At the LAK on r2SCAN geometries level, an O atom (bonded to 4 Zn; 3.27 Å from the defect) at an O vacancy (charge +2; the missing O was bonded to 2 In and 2 Zn; nearest metals Zn at 2.2 Å, In at 2.4 Å, In at 2.4 Å, Ga at 3.0 Å and Zn at 3.5 Å) in amorphous form of InGaZnO$_{4}$ (remark: such values missed their lab check; a learned potential made the glass; includes a lasting rearrangement of the glass) shows a ¹⁷O quadrupole coupling constant (C_Q) of 2.61 MHz.